* magnesium oxide, Co interstitial migration, rock-salt, net charge 0, unpaired electrons: 1: hybrid DFT (HSE06) (remark: this method missed its lab check) migration energy barrier for 3D percolation 0.14 eV
* Ni2Si0.25Ge0.75O4 (space group Fd-3m), random alloy: hybrid DFT (HSE06) computed band gap 4.14 eV
* chromium germanium telluride(0001) (space group R$\bar{3}$, No. 148), terminated by 3 Te, with Ge beneath: r2SCAN+rVV10 E$_{cleav}$ 19.5 meV/Å^2, isotropic surface stress f (tensile positive) 0.1 N/m
* Al$_{2}$Si$_{2}$O$_{7}$ (space group C2/m, No. 12), Al$_{\mathrm{Si}}$ defect: DD-RSH-CAM (remark: The perfect crystal gains by a distortion that a defect or a carrier set off in another calculation, so it is probably unstable at 0 K, and these numbers are for the undistorted form) acceptor level (0/1-) above E$_{v}$ 3.18 eV, acceptor level (0/1-) below E$_{c}$ 6.34 eV
* rutile tin dioxide (space group P4$_{2}$/mnm, No. 136), V$_{\mathrm{O}}$–N$_{\mathrm{O}}$ complex: hybrid DFT (HSE06) complex binding energy (positive means attraction) for E$_{F}$ at midgap 0.40 eV, complex binding energy (positive means attraction) for E$_{F}$ at the CBM 0.65 eV, complex binding energy (positive means attraction) for neutral pair from neutral constituents 1.01 eV
* melilite-type Ba$_{2}$MgGe$_{2}$O$_{7}$: DFT (r2SCAN) atomic volume 16.3 Å3/atom
* cubic antiperovskite Ca$_{3}$GeO (space group Pm$\bar{3}$m, No. 221), V$_{\mathrm{Ca}}$ defect, Δμ at the growth limit of lowest defect ΔH$_{f}$: r2SCAN with HSE06 band edges energy of formation for net charge 0 with the electron chemical potential at the VBM 0.63 eV, energy of formation for net charge -1 with the electron chemical potential at the VBM 0.64 eV, energy of formation for net charge -2 with the electron chemical potential at the VBM 0.65 eV
* ordered Hg$_{0.25}$Cd$_{0.75}$Te (space group P$\bar{4}$m2, No. 115), Li$_{\mathrm{Hg}}$ defect: DD-RSH-CAM (remark: further charges may be stable) transition level (1+/1-) above E$_{v}$ 0.13 eV, transition level (1+/1-) below E$_{c}$ 1.31 eV
* MgSiAsP (space group I212121), self-trapped hole: DFT (r2SCAN) (remark: no self-trapped carrier was found) self-trapping energy E$_{ST}$ 0.00 eV
* NdRhSi2 (space group Cmcm), (010) surface, ending in half a plane of Nd over Rh and, on the other side, ending in half a plane of Nd over Si: DFT (r2SCAN) average surface energy 1.81 J m⁻², isotropic part of the mean tensile surface stress 2.4 N/m
* SrCaMgSbAs (space group Cmc2$_{1}$, No. 36), V$_{\mathrm{Mg}}$ defect: hybrid DFT (HSE06) transition level (4+/3+) above E$_{v}$ 0.09 eV, transition level (4+/3+) below E$_{c}$ 1.47 eV, double acceptor level (1-/2-) above E$_{v}$ 0.21 eV, double acceptor level (1-/2-) below E$_{c}$ 1.35 eV
* Hg2ZnTe3 (space group Cc), (010) surface, ending in Te over HgZnTe: r2SCAN+rVV10 change in distance of the outermost Te atoms from the slab midplane on relaxation 0.20 Å